First-principles data

r²SCAN run on a-In–Ga–Zn–O with cation ratio In:Ga:Zn = 4:1:1, O atom (bonded to 2 In and 1 Ga at 1.79 to 2.14 Å), defect-free, quenched sample 6 (remark: such values missed their lab check; a learned potential made the glass) finished: C_Q(¹⁷O) = 5.28 MHz, η_Q = 0.55
r²SCAN run on 3C-SiC (space group F-43m), boron replacing silicon, net spin 1 μB at charge 0 and 0 μB at charge -1 (remark: such values missed their lab check) finished: ħΩ (charge 0, 0/-1 configuration coordinate) = 37 meV, reorganisation energy λ for q = -1, starting at the q = 0 equilibrium geometry = 1.00 eV, S_HR in charge state -1, from the geometry of charge state 0 = 13, ħΩ (charge -1, 0/-1 configuration coordinate) = 75 meV
HISS run on Ge dangling bond back-bonded to three Ge atoms near the GeO2/Ge(110) interface, 0.8 Å into the Ge from interface 2, total charge 0, reaction: Ge• + H2 → Ge-H + H (remark: one path at one site in one model; the released atom ends up bonded, not free; not checked against measurements) finished: forward barrier height = 1.27 eV, barrier height for the reverse reaction = 0.92 eV, ΔE = E_final − E_initial = 0.36 eV
HSE06 + one-dimensional multiphonon theory run on C (space group Fd-3m), Cl on C's site, net spin 2 μB at charge +1 and 3 μB at charge 0 (remark: the spin is unsure; the carrier changes its orbital on the way; from an extrapolated curve; other routes probably dominate; such values missed their lab check badly, and real capture can be far faster) finished: direct MPE hole capture cross section at 450 K (initial charge 0) = 9.7e-24 cm², hole capture coefficient C_p at 300 K by direct multiphonon capture, initial charge state 0 = 1.8e-17 cm³/s
CCSD(T)//ωB97X-D3(BJ) run on the gas-phase dissociative ionization e⁻ + SbMe2Ph → SbMe2⁺ + Ph + 2 e⁻ (remark: not checked against measurements) finished: thermochemical reaction threshold ΔE(0 K) = 10.49 eV
r2SCAN on HSE06 geometries run on monoclinic ZrO2 (space group P21/c), nickel replacing zirconium, charge -1, spin 1/2, about C1 symmetry, nucleus: O with 1 Ni at 2.00 Å and 3 Zr at 2.18 to 2.30 Å, 2.0 Å from the atom with the most spin (remark: in a test radical the isotropic part was over 25% off the all-electron value) finished: isotropic ¹⁷O hyperfine constant A_iso = -2.66 MHz, anisotropic ¹⁷O hyperfine coupling constant b (A∥ = a + 2b) = 4.80 MHz
ωB97M-V/SMD//B3LYP-D4 with 12 explicit outer waters plus a DLPNO-CCSD(T) correction found without them run on the aqueous equilibrium [Rh(H2O)6]³⁺ + C5H7O2⁻ ⇌ [Rh(C5H7O2)(H2O)4]²⁺ + 2 H2O, ligand, in any protonation state: acetylacetonate (remark: the same calculation in ωB97M-V/SMD missed its lab check; the method's mean absolute error on like measurements is 2.3 log units) finished: log K for binding at 25 °C = 20.2
HSE06-D3(BJ)//r2SCAN+rVV10 run on InN (0001) surface, 2×2, In adatoms, otherwise adsorbate-free, reaction NH2N(CH3)2(g) → NH2* + N(CH3)2* (dissociative adsorption; NH2 goes to the In rest atom and N(CH3)2 to the In adatom) at an adatom and the nearest rest atom (bare In and bare In), 1.30 nm² cell (remark: not checked against measurements; its electronic state is in doubt; the surface has already gained unpaired spins) finished: E_ads of the unreacted molecule (negative = bound) = -1.62 eV
r²SCAN run on C vacancy with added H near the interface of SiO2 on the polar faces of 4H-SiC, 3.8 Å into the 4H-SiC from interface 1, the Si face, (0001), of 4H-SiC against SiO2 (remark: one site in one model; not checked against measurements) finished: E_bind(H) w.r.t. H_i 7.0 Å into 4H-SiC, positive if bound, E_F at VBM(4H-SiC) = 0.88 eV, binding energy of H (positive for bound) referenced to the H interstitial 7.0 Å deep in 4H-SiC, E_F at midgap of 4H-SiC = 2.72 eV
HSE run on a Si vacancy near the interface of Al2O3 on Si(001), 4.6 Å into the Si from interface 1, the upper (001) face of Si against Al2O3, at a site bonded to 4 Si (remark: one site in one model) finished: net spin polarization N↑ − N↓ in charge state -1 = 1 μ_B, minimum Si–Si distance across the vacancy (q = -1) = 3.02 angstrom, Hirshfeld spin moment of the Si atom carrying the most spin, charge state -1 = 0.21 μ_B
harmonic transition-state theory on rev-vdW-DF2 run on elementary step HCOOH* + I* ⟶ HCOO* + HI* on I-precovered Mo(110) at 5.3 I per nm², 1.12 nm² cell (remark: this method missed its lab check on clean surfaces' barriers; the layer rearranges into a higher form than its reference, and a lower one may exist) finished: base-10 logarithm of the per-site forward rate constant in s⁻¹ at 200 °C and unit coverages = 0.3, base-10 logarithm of the per-site forward rate constant in s⁻¹ at 300 °C and unit coverages = 2.8, base-10 logarithm of the per-site forward rate constant in s⁻¹ at 400 °C and unit coverages = 4.5, log10 of the reverse rate constant in s⁻¹ at 300 °C, per site at unit coverages = 6.7
r²SCAN run on Hf2Si (space group I4/mcm), silicon self-interstitial (remark: not checked against measurements) finished: activation volume of migration along the c axis = -1.4 Å³, harmonic TST attempt frequency (Vineyard) for hops along c = 6.1 THz
transition-state theory on r2SCAN+rVV10 run on clean Si(111)-2x2, adatom model, reaction GeH3SiH3(g) → GeH2SiH3* + H* (dissociative adsorption; GeH2SiH3 goes to the Si adatom and H to the Si rest atom) at an adatom and the nearest rest atom (bare Si and bare Si), 1.54 nm² cell (remark: this method missed its lab check on barriers) finished: log10 r (r in s⁻¹ per free site), from the gas phase at 1 Torr and 400 °C = 2.6, log10 r (r in s⁻¹ per free site), from the gas phase at 1 Torr and 600 °C = 2.6, log10 r (r in s⁻¹ per free site), from the gas phase at 1 Torr and 800 °C = 2.6, log10 r (r in s⁻¹ per free site), from the gas phase at 1 Torr and 1000 °C = 2.7, log10 k (s⁻¹) for barrier crossing from the adsorbed state, 400 °C = 10.5, log10 k (s⁻¹) for barrier crossing from the adsorbed state, 600 °C = 10.9
GGA-PBEsol run on individual Ga atom on the (100) surface of W (remark: the same calculation in r2SCAN+rVV10 missed its lab check on metal adatoms) finished: atomic adsorption energy with respect to the isolated atom (negative means binding) = -4.770 eV
HSE06 ΔSCF on r2SCAN+rVV10 geometries run on hydroxylated anatase TiO2(001) at a terminal OH coverage of 4.7 nm⁻², C atom (in C9H21O6Ti; bonded to H, O and 2 C; one of 2 alike) of the adsorbed product of the step O-Ti(OiPr)3* + O3 → O-Ti(OiPr)2(OCMe2-OOOH)* (earlier: Ti(OiPr)4 binds at O-H and loses OiPr as iPrOH), coverage 0.78 per nm² (remark: not checked against measurements; the real surface's full reconstruction is left out; the product may have lower forms) finished: core-level C 1s binding-energy shift (relative to C bonded to H, O and 2 C in gaseous Ti(OiPr)4) = -0.48 eV
r²SCAN run on Ni2Si (space group Pnma), substrate-free layer, 0.49 nm thick, parallel to the (100) plane, 12 atomic layers, both faces Ni-terminated and cut 0.63 Å above the next Ni layer, 300 K, current along [001] (remark: not checked against measurements) finished: ballistic conductance normalised to width = 4.80 G₀/nm, ballistic Landauer conductance per cross-sectional area G/A = 0.753 ×10¹⁵ S/m², specific ballistic conductance (G/A) divided by its bulk value = 1.25, σ/σ_bulk (same constant τ) = 0.912
optB86b-vdW run on van der Waals heterostructure of monolayer GaSe on polar monolayer In2Te3 (α-In2Se3 structure), 2×2 on √3×√3 cells, rotated by 30°, the polar layer strained to fit, the polar layer's dipole away from GaSe, which lies on its sixfold side (remark: not checked against measurements) finished: ΔE_C (GaSe − polar layer) = 1.132 eV, conduction band edge E_c of GaSe with respect to the vacuum level beneath the polar layer = -3.000 eV
GGA-PBEsol run on Pt (space group Fm-3m), single B-step kink (close-packed step, triangular microfacet) on (111), unreconstructed, from the vicinal (17 19 9) surface with kinks 12.5 Å apart and terraces 8.0 Å wide, for the Pt atom with 10 neighbours within 3.32 Å finished: z − z_bulk (z along the outward normal of the vicinal surface) = 0.17 angstrom
HSE run on wurtzite AlN, chromium replacing aluminum, charge +1, spin 1, about C3v symmetry, nucleus: Cr with 4 N at 1.86 to 1.89 Å, part of the defect and with the most spin (remark: transition-metal guests' couplings missed their lab check; the orbital term is left out, and may be large) finished: ⁵³Cr isotropic HFCC a_iso = 19.6 MHz, chromium-53 anisotropic hyperfine coupling T (A∥ = a_iso + 2T) = -2.53 MHz
HSE06 on r2SCAN geometries run on Ga-Zn-O in the amorphous phase (Ga:Zn at. ratio 2:1), O atom (bonded to 1 Ga and 2 Zn; 2.42 Å from the defect) at interstitial H (charge -1; as H on metal; nearest metals Zn at 1.6 Å, Ga at 1.8 Å, Ga at 2.9 Å, Zn at 3.1 Å and Zn at 3.2 Å) (remark: such values missed their lab check; a learned potential made the glass; usually not the lowest form at this charge) finished: C_Q(¹⁷O) = -3.33 MHz
PBEsol on r2SCAN+rVV10 geometries run on unsupported (110) slab of rutile TiO2 (space group P42/mnm) containing 6 cation layers, 2×1 cell, bare, doped with 2 Gd for Ti and 1 O vacancy per 38 Å² cell, dopants in the middle layers (remark: not checked against measurements) finished: solution energy (taking up bixbyite Gd2O3 and giving off rutile TiO2) = 0.601 eV per Gd, magnitude of the change in the vacuum-level step ΔE_vac due to doping = 0.75 eV
RPBE//rev-vdW-DF2 run on the reaction Al(CH3CH(CH2)CH3)2* + CuI* → Al(CH3CH(CH2)CH3)2I* + Cu* on Al/Cu-terminated η2-CuAl(001) (axes b < c < a) (remark: this method puts whole depositions too far uphill) finished: energy of reaction with all species adsorbed separately = 0.33 eV
PBEsol on HSE06 geometries run on rutile GeO2 (space group P42/mnm), aluminum-vacancy pair (Al_{Ge}–v_{O}), charge 0, spin 1/2, about C2v symmetry, nucleus: Al with 5 O at 1.77 to 1.86 Å, part of the defect, 3.72 Å from the atom with the most spin (remark: this charge is never the stable one) finished: ²⁷Al C_Q = 5.63 MHz, Voronoi spin population of the atom = 0.030 electrons
ωB97M-V//ωB97X-D3(BJ) run on intermediate of the gas-phase protolysis Ru(C2H5)Cp(CO)2 + H2O2 → Ru(OOH)Cp(CO)2 + C2H6, singlet, in which the incoming O or N is bound to a CO's carbon (remark: not checked against measurements) finished: enthalpy minus the summed enthalpies of the isolated reactants, all at 298 K = 18.0 kJ mol⁻¹